Simulation summary

1. the reaction NiCp(NO)* → Ni(cyclo[CCHCHCHCH])(NO)* + H* on Al/Ni-terminated NiAl(110) precovered with 4.3 C2H5 per nm², 0.94 nm² cell: rev-vdW-DF2 (remark: the barrier may be too high, as the path starts above the reactants' lowest state; the layer rearranges into a higher form than its reference, and a lower one may exist) C-H distance in the transition state (breaking bond) 1.69 Å, magnitude of the transition state's imaginary frequency (rigid slab) 879 cm-1, net Bader charge on the adsorbate in the transition state -2.05 e, zero-point correction to the forward barrier -0.21 eV
2. reaction W((CH3)3CN)2(N(CH3)2)2* + H* → W((CH3)3CN)2(N(CH3)2)* + HN(CH3)2* on Si-terminated tetragonal WSi2(112): optB88-vdW//rev-vdW-DF2 (remark: this method puts whole depositions too far uphill) reaction energy (each species adsorbed separately) -0.51 eV
3. an O vacancy near the interface of GeO2 on Ge(111), 0.6 Å into the amorphous GeO2 from interface 1, at a site bonded to 2 Ge: HSE06 hybrid DFT (remark: one site in one model; one charge is only metastable; not converged with the cell's size; this method missed its lab check) vertical level above valence band of Ge (charge +2 to +1) -0.08 eV, relaxation energy after the vertical transition (charge +2 to +1) 0.28 eV, mass-weighted displacement ΔQ between the charge states (+2/+1) 4.2 amu^½ Å
4. quartz (SiO2) in P3_221, complex of a Ge atom occupying a Si lattice site and a Mg atom occupying a Si lattice site (Ge_Si–Mg_Si), ground-state structure at each charge state q: DD-r²SCAN (remark: not checked against measurements) lowest principal value of the elastic dipole (positive if it expands the crystal) (charge -2, Fermi level at the valence band top) 0.9 eV, middle principal value of the elastic dipole (positive if it expands the crystal) (charge -2, Fermi level at the valence band top) 2.9 eV, highest principal value of the elastic dipole (positive if it expands the crystal) (charge -2, Fermi level at the valence band top) 7.6 eV
5. c-In2O3, complex of a F atom occupying an O lattice site and a Ga atom occupying an In lattice site (F_O–Ga_In), ground-state structure at each charge state q: DD-r²SCAN (remark: not checked against measurements) lowest principal value of the elastic dipole (positive if it expands the crystal) (charge +1, Fermi level at the valence band top) -8.1 eV, middle principal value of the elastic dipole (positive if it expands the crystal) (charge +1, Fermi level at the valence band top) -6.9 eV, highest principal value of the elastic dipole (positive if it expands the crystal) (charge +1, Fermi level at the valence band top) -6.7 eV
6. Si(100)-2×1 fully covered by Br-Si-Si-Br dimers, recoil ejection of SiBr from the surface, SiBr group with 3 Si–Si bonds to the solid and its Si at 2.10 Å below the outermost atom, launched as a whole along the outward normal, 1.18 nm² surface cell, T = 0 K: r2SCAN meta-GGA (remark: this method missed its lab check on differences between elements' cohesive energies) frozen-atom removal energy (to take neutral SiBr far away with every atom frozen) 6.16 eV
7. reaction Ti(CH3)2Cp2* + H* → Ti(CH3)2(Cp)* + CpH* on Si-terminated TiSi(210) (axes b < c < a): rev-vdW-DF2 (remark: this method puts whole depositions too far uphill) reaction energy (each species adsorbed separately) -0.56 eV
8. pristine RuAl(110), ordered monolayer of the phosphonic acid C8H19O3P (R-PO(OH)2 → RPO3* + H2, R = octyl), 3.99 molecules/nm², 1 per cell: rev-vdW-DF2 (remark: this kind of calculation missed its lab check; r2SCAN+rVV10's magnetism here may be an artefact; such changes were mostly too negative) change in work function on coating -1.34 eV
9. interstitial F in amorphous In-Ga-Zn-O with an In:Ga:Zn atomic ratio of 1:2:1, site average: r2SCAN meta-GGA (remark: a learned potential made the glass; not checked against measurements; a lower hop is often missed; one hop doesn't show how mobile it is) lowest single-hop barrier (charge -1, F moves to another place) 0.92 eV
10. gaseous RhH2(CH3)(PF3)3: ωB97X-D3(BJ) dipole moment 0.70 D
11. wurtzite ZnO in P63mc, Li on Zn's site next to Na on Zn's site, charge -1, spin 1/2, about C1 symmetry, nucleus: O with 4 Zn at 1.95 to 1.99 Å, 3.0 Å from the atom with the most spin: HSE06 hybrid DFT principal ¹⁷O hyperfine value (smallest in size) 2.42 MHz, principal ¹⁷O hyperfine value (middle in size) 2.56 MHz, principal ¹⁷O hyperfine value (largest in size) -11.0 MHz, core-polarization part of the isotropic ¹⁷O hyperfine coupling 3.64 MHz
12. rhombohedral LaAlO3 in R-3c, Mg on Al's site next to N on O's site, charge +4, C1 symmetry: RPBE at r²SCAN's lattice mean distance from N to 2 O neighbours (for the defect's N) 1.319 Å, mean distance from Mg to 4 O neighbours (for the defect's Mg) 1.930 Å
13. monoclinic HfO2 in P2_1/c, complex of a N atom occupying an O lattice site and a Ta atom occupying a Hf lattice site (N_O–Ta_Hf), ground-state structure at each charge state q: r2SCAN meta-GGA (remark: the pair may not be bound; its two charges lie on unlike sites or axes; not checked against measurements) transition level above valence band (+3/0) 0.62 eV, pressure coefficient of the transition level's height above the valence band (+3/0) -4 meV/GPa, pressure coefficient of the transition level's depth below the conduction band (+3/0) 9 meV/GPa
14. zinc-blende GaSb, complex of a Ga monovacancy and the H interstitial (V_Ga–H_i), ground-state structure at each charge state q: r2SCAN meta-GGA (remark: not checked against measurements) transition level above valence band (-1/-2) 0.14 eV, pressure coefficient of the transition level's height above the valence band (-1/-2) 1 meV/GPa, pressure coefficient of the transition level's depth below the conduction band (-1/-2) 140 meV/GPa
15. amorphous silicon nitride with excess silicon and 13 at.% incorporated H (SiN:H, simulated as Si52N56H16), reaction Si-Si + HCl → Si-Cl + H-Si of one molecule with one Si-Si bond, Si–Si bond of 2.6 Å selected to give a low product energy, with 2 N and 2 Si around the attacked Si and 1 N plus 3 Si on the leaving Si, at angles of 109°, 112° and 126° to the bond: r²SCAN on r²SCAN+rVV10 geometries (remark: the same calculation in r2SCAN+rVV10 missed its lab check on reaction energies; the glass is a bond-switching model; the molecule splits at another bond first) reaction energy (from the free gas and the empty glass, negative if favourable) -0.72 eV
16. reaction Ir(MeCp)(cod)* → Ir(cyclo[C(CH2)CHCHCHCH])(cod)* + H* on Ir(111) precovered with 3.7 NH per nm², 1.61 nm² cell, cod: 1,5-cyclooctadiene: RPBE//rev-vdW-DF2 (remark: the layer has a lower arrangement that the search missed; the search may have missed a lower arrangement of the layer; any barrier to entering the layer is left out) energy of the transition state relative to the gas-phase reactant 1.98 eV
17. wurtzite-structure GaN containing 8.33 at.% strontium and 8.33 at.% hafnium relative to total cations, fully relaxed Ga40Sr4Hf4N48 supercell, one special quasi-random structure: DFT-LDA (remark: not checked against measurements) lattice constant a 3.250 Å, lattice constant c 5.214 Å
18. H interstitial defect in the vicinity of the monoclinic ZrO2(001)/a-SiO2 interface, 1.5 Å into a-SiO2 from interface 1, 1 O neighbours at q = +1, 1 Si neighbours at q = -1, EF = E_VBM(m-ZrO2), vs. H2 molecules: HISS (remark: one site in one model; includes a wider rearrangement of the stack; not converged with the cell's size; its depth differs with its charge; not checked against measurements) formation energy (charge +1) -4.68 eV
19. single Pd atom adsorbed on monolayer 1T-PtSe2: r²SCAN+rVV10 distance to the nearest Se atom (at the easiest hop's saddle) 2.43 Å, height above the clean surface's outermost atom (at the easiest hop's saddle) 1.59 Å, Bader charge (at the easiest hop's saddle) 0.10 e, magnitude of its Hirshfeld spin moment (at the easiest hop's saddle) 0.00 μB
20. 4H-SiC in P63mc, F on C's site next to vanadium (V, which isn't a vacancy) on Si's site, 4H polytype, charge +3, Cs symmetry, atom: the defect's F, with 3 Si as neighbours: r2SCAN meta-GGA on-site force constant (stiffest axis, with all other atoms held) 6.67 eV/Å², on-site force constant (middle axis, with all other atoms held) 3.74 eV/Å², on-site force constant (softest axis, with all other atoms held) 2.87 eV/Å²
21. α-GaN, complex of a Fe atom occupying a Ga lattice site and a Li atom occupying a Ga lattice site (Fe_Ga–Li_Ga), charge +1, spin 3, about Cs symmetry, nucleus: Fe with 4 N at 1.84 to 1.95 Å, part of the defect and with the most spin: HSE06 hybrid DFT (remark: may be spin-contaminated) net spin on the atom (in its Voronoi cell) 3.778 electrons, net s spin on the atom (in its PAW sphere) 0.018 electrons, net p spin on the atom (in its PAW sphere) 0.067 electrons, net d spin on the atom (in its PAW sphere) 3.610 electrons
22. amorphous In-Ga-Zn-O (In:Ga:Zn = 4:1:1), no defects introduced: HSE06 ΔSCF on r²SCAN geometries (remark: such values missed their lab check; a learned potential made the glass) change in the mean binding-energy difference O 1s less Ga 2p (relative to crystalline β-Ga2O3, mean over 7 quenched samples) -0.43 eV, change in the mean binding-energy difference O 1s less Ga 2p (relative to crystalline β-Ga2O3, lowest of 7 quenched samples) -0.56 eV, change in the mean binding-energy difference O 1s less Ga 2p (relative to crystalline β-Ga2O3, highest of 7 quenched samples) -0.31 eV, scatter (1σ) of the change in the mean binding-energy difference O 1s less Ga 2p (over 7 quenched samples) 0.09 eV, change in the mean binding-energy difference O 1s less In 3d (relative to crystalline In2O3, mean over 7 quenched samples) -0.02 eV, change in the mean binding-energy difference O 1s less In 3d (relative to crystalline In2O3, lowest of 7 quenched samples) -0.09 eV
23. ordered Hf0.5Zr0.5O2 in Pc, complex of an Y atom occupying a Zr lattice site and the H interstitial (Y_Zr–H_i), polar orthorhombic phase, Hf and Zr in alternate (001) planes, charge +1, spin 1/2, about C1 symmetry, nucleus: Hf with 7 O at 2.09 to 2.26 Å, 2.1 Å from the atom with the most spin: PBEsol on HSE06 geometries (remark: a lower, rearranged state exists) net spin on the atom (in its Voronoi cell) -0.007 electrons
24. Ir grain-boundary diffusion in the (10-11)[1-210] symmetric tilt GB of HCP Ru: DFT (PBEsol) (remark: the same calculation in r2SCAN missed its lab check) segregation energy from its most stable site in bulk Ru (negative if bound) -0.01 eV
25. amorphous In-Ga-Zn-O (In:Ga:Zn = 2:1:1), In atom (neighbours O at 2.02, 2.08, 2.20 and 2.24 Å; H at 2.28 Å; nearest metal In at 3.03 Å; 2.13 Å from the defect) at an O vacancy holding one H (charge 0; as H on metal; the missing O was bonded to 3 In and 1 Zn; nearest metals In at 2.0 Å, In at 2.1 Å, In at 2.4 Å, Zn at 2.5 Å and Zn at 3.5 Å): HSE06 on r²SCAN geometries (remark: a learned potential made the glass; it may ionize in a larger cell; this form is never the stable one in HSE06) net s spin on the atom (in its PAW sphere) 0.037 electrons, net p spin on the atom (in its PAW sphere) 0.030 electrons, net d spin on the atom (in its PAW sphere) 0.009 electrons
26. AlN(0001) with 0.75 ML NH2 and 0.25 ML NH3 on the top-layer Al atoms, band of the wag of NH2 bonded to Al (mixed with the torsion of NH2 bonded to Al; the 3rd highest in wavenumber of 4 such; 3 modes per cell), 1.0 nm² surface cell: r²SCAN+rVV10 (remark: the slab has an unscreened polarization field) harmonic wavenumber (intensity-weighted mean) 614 cm-1
27. interstitial H in amorphous In-Ga-Zn-O with an In:Ga:Zn atomic ratio of 10:1:1, site average: HISS (remark: a learned potential made the glass; not checked against measurements; some of its traps are shallow in r2SCAN, and may ionise in a larger cell) energy as a hydroxyl beside two trapped electrons less that as a hydride (charge -1) -0.10 eV
28. [Pt(C10H12N2O8)]²⁻ in aqueous solution, square planar, singlet, ligand bound by 2 amine N and 2 carboxyl O; ligand, in any protonation state: ethylenediaminetetraacetate: ωB97M-V/SMD//B3LYP-D4 with no outer waters HOMO energy -9.018 eV, LUMO energy (may be a diffuse state) 0.803 eV, continuum solvation energy -720.2 kJ/mol, dipole moment (about the center of mass) 12.44 D
29. zinc-blende GaAs, Ta atom occupying a Ga lattice site (Ta_Ga), charge +1, spin 1/2, about D2d symmetry, nucleus: Ga with 4 As at 2.44 to 2.48 Å, 4.05 Å from the atom with the most spin, mean of 8 alike: PBEsol on HSE06 geometries (remark: the isotropic part lacks core polarization) isotropic ⁶⁹Ga hyperfine coupling a 127 MHz, axial ⁶⁹Ga hyperfine coupling b (A∥ = a + 2b) 4.03 MHz
30. (Al, Ta):Hf0.5Zr0.5O2, antipolar orthorhombic Pbca, Al/(all cations) = 6.25%, Ta/(all cations) = 6.25%, in-plane lattice fixed to the polar phase's (001) plane at -2% biaxial strain, most stable orientation of this phase, one Hf14Zr14Al2Ta2O64 special quasirandom structure: r2SCAN meta-GGA (remark: not checked against measurements) shortest edge of the pseudocubic cell 4.910 Å, middle edge of the pseudocubic cell 5.168 Å, longest edge of the pseudocubic cell 5.217 Å
31. cubic InP in F-43m, complex of a P-on-In antisite and a Si atom occupying an In lattice site (P_In–Si_In), charge state +1: r2SCAN meta-GGA Bader charge of P (one atom 1.2 Å from the defect's centre) -1.03 e, Bader charge of P (one atom 2.3 Å from the defect's centre) 0.11 e, Bader charge of P (mean over 2 atoms 3.2 Å from the defect's centre, the lower in value of 2 sorts there) -1.00 e, Bader charge of P (mean over 2 atoms 3.2 Å from the defect's centre, the higher in value of 2 sorts there) -0.59 e, Bader charge of In (mean over 4 atoms 3.4 Å from the defect's centre) 0.82 e, Bader charge of P (one atom 4.3 Å from the defect's centre) -0.59 e
32. W2C in P-31m, migration of the O interstitial, slowest direction, parallel to [001]: PBEsol + harmonic transition-state theory on rescaled r²SCAN geometries and vibrations (remark: not checked against measurements; most of the impurity would be trapped at vacancies, so a measured diffusivity would be lower) log10 of the diffusivity in m²/s (100 °C) -32.4, log10 of the diffusivity in m²/s (400 °C) -20.9, log10 of the diffusivity in m²/s (800 °C) -15.6, activation energy of diffusion (Arrhenius slope at 400 °C) 1.91 eV, log10 of the diffusion prefactor D0 in m²/s (400 °C) -6.6